Computed values

Calculations on Cs2SnCl4I2 (I4/mmm) with PBEsol yield a hole effective mass m_h* harmonically averaged over directions of 1.049 mₑ, an arithmetic mean of the Voigt and Reuss shear moduli of 5.34 GPa, an isotropic Young's modulus in the Voigt–Reuss–Hill (VRH) scheme of 13.81 GPa, an elastic stiffness coefficient c11 of 20.53 GPa, an elastic stiffness coefficient c12 of 7.31 GPa and an elastic stiffness coefficient c13 of 9.02 GPa.
With r2SCAN+SOC, we obtain for the Ta₃W₂Mo (010) surface (Cmmm) (13.6 Å film) a WF of 4.8 eV.
Calculations on a neutral N vacancy in Sc2InN (Cmcm) (32-atom cell, from the pure elements) with PBEsol yield a defect formation energy of 4.5 eV.
With PBEsol, we obtain for the TiGa (001) surface (I4₁/amd) (14.4 Å film) a surface energy of 1.6 J m⁻².
Calculations on the neutral point defect Liᵢ in Sc₂InGaN₄ (Pmmm) (32-atom cell, from the pure elements) with MACE-MPA-0 (machine-learned potential) yield a defect formation energy of 1.3 eV.
With PBEsol, we obtain for a (111)-oriented film of Nb (about 11 Å thick, with W for the outermost Nb) a mean nearest-neighbour distance of 2.720 Å, a thickness between the outermost atoms of 8.489 Å and a substituent–host nearest-neighbor distance in the film of 2.617 Å.
With MS-B86bl, we obtain for KTlLiRhF6 (F-43m) a hole effective mass m_h* harmonically averaged over directions of 5.452 mₑ.
With HSE06, we obtain for YScN₂ (I4₁/amd) a volume of 13 Å³ per atom.
Calculations on the Mg₅Pd₄Ni (110) surface (P4/mmm) (8.5 Å film) with r²SCAN yield a mean nearest-neighbour distance of 2.646 Å, a height difference between the highest and lowest nuclei in the film of 6.776 Å and a smallest interatomic separation of 2.480 Å.
With r²SCAN, we obtain for the point defect Ag_Al (next to 6 Al and 8 Ru) in Ru₂Al₃ (I4/mmm) (1 in 15) a DOS within ~0.4 eV of E_F of 0.315 states/eV per atom.
Calculations on the Ta₂Nb₃Ru (010) surface (Cmmm) (20.4 Å film) with r²SCAN yield a DOS within ~0.2 eV of E_F of 0.766 states/eV per atom.
With r²SCAN, we obtain for the Zr₂GaC (112̄0) surface (R3̄m) (4.9 Å film) a surface energy of 2.3 J m⁻².
With optB88-vdW, we obtain for the Ag₂ClF₂ (001) surface (Fddd) (7.1 Å film) a WF of 6.9 eV.
With rev-vdW-DF2, we obtain for the point defect Hf_Co in cubic Laves phase NbCo₂ (1 in 16) (remark: doubtful: it includes the strain energy of another functional's geometry) a substitution energy E_sub of 0.6 eV.
Calculations on the InTeS₂ (112̄0) surface (R3̄m) (5.7 Å film) with r²SCAN yield a surface energy of 0.4 J m⁻².
Calculations on the Ti₄Mo (110) surface (I4/m) (10.1 Å film) with HSEsol yield a DOS within ~0.2 eV of E_F of 0.984 states/eV per atom.